First-principles data

formula; system; functional; remark; result
InGaZnO4 (amorphous, quench rate = 270 K/ps); "O atom (bonded to 2 In and 2 Zn; 2.97 Å from the defect) at an O vacancy holding two H (charge 0; as two H on metals; the missing O was bonded to 2 In and 1 Ga; nearest metals Ga at 1.8 Å, In at 2.3 Å, Zn at 2.8 Å, In at 2.9 Å and Zn at 3.5 Å)"; HSE06 on r2SCAN geometries; "such values missed their lab check; a learned potential made the glass; includes a lasting rearrangement of the glass"; ¹⁷O quadrupole coupling constant (C_Q) -2.02 MHz
Cl-terminated Si(001)-(2×1); band of the Ge-Cl stretch of Cl bonded to Ge (one mode per cell) at the reacting site before the step SiCl2(g) + Cl* → SiCl3* (at a surface Ge atom next to Si), cell area 2.4 nm²; DFT-PBEsol; -; vibrational frequency in the harmonic approximation 392 cm-1